Calculated properties

Formula	Symmetry	Case	Theory	Remark	Result
YTiF6	Fm-3m, No. 225	(001) surface, 8.2 Å thin film	HSE06	-	electron affinity 2.70 eV
Fe3RhCo2	P4/mmm, No. 123	(110) surface, 6.0 Å thin film	HSE06	-	density of states within about 0.2 eV of the Fermi level 0.355 states/eV per atom; spin polarisation near the Fermi level -55.65 %; largest spin moment on one atom 3.506 μB
Y2V2O7	Fd-3m	Hf substituting for V, 1 in 8	r2SCAN	-	density of states within about 0.4 eV of the Fermi level 0.179 states/eV per atom; spin polarisation near the Fermi level 99.88 %; net spin moment of the cell 7 μB; largest spin moment on one atom 0.922 μB
Li3LuBr6	C2	neutral Lu vacancy, 50-atom cell, from the pure elements	rev-vdW-DF2	doubtful: it includes the strain energy of another functional's geometry	defect formation energy 10.23 eV
SrAg4Ge2	Cmmm	(100) surface, 4.4 Å film	HSE06	-	work function 3.45 eV
Pb2GeBr6	P-31m, No. 162	-	r2SCAN+rVV10	-	energy of formation -1.06 eV/atom
In3AlN2As2	Cm, No. 8	Sn dopant on an In site (Sn_In) (next to 1 N), site fraction 1/12	PET-OMAD-S (machine-learned potential)	-	substitution energy 0.05 eV
L12 CrPt3	-	(311) surface, 5.8 Å thin film	HSE06	-	density of states within about 0.2 eV of the Fermi level 0.456 states/eV per atom; spin polarisation near the Fermi level 19.92 %
V9W2	C2/m, No. 12	-	PET-OMat-S (machine-learned potential)	-	elastic Debye temperature 251.0 K
La2Hf2O5Se2	I4/mmm, No. 139	(101) surface, 4.0 Å thin film	r2SCAN	-	ionization energy 5.17 eV
Nb3WS8	Cm, No. 8	neutral interstitial B (B_i), periodic cell with 36 atoms	r2SCAN+rVV10	-	density of states within about 0.4 eV of the Fermi level 0.372 states/eV per atom
ZrCo5	F-43m	neutral Co-on-Zr antisite, 24-atom cell	GAM	-	density of states within about 0.4 eV of the Fermi level 1.400 states/eV per atom; spin polarisation near the Fermi level -71.69 %; net spin moment of the cell 33.73 μB; largest spin moment on one atom 1.989 μB
Pt4S4Se3Te	P3m1, No. 156	neutral interstitial H (H_i), 36-atom simulation cell, with respect to the elemental phases	optB88-vdW	doubtful: it includes the strain energy of another functional's geometry	defect formation energy 0.55 eV
BeZnS2	Pmn21	(110) surface, 9.7 Å film	HSE06	-	electron affinity 3.18 eV
TaPt	P4/mmm	-	EAM (force field)	doubtful: it relaxed to a cell whose proportions differ from the given one's by over 8%; without LO-TO splitting	top optical phonon 136 cm-1
BaCa2Sn	Cmcm, No. 63	-	r2SCAN	-	energy of formation -0.55 eV/atom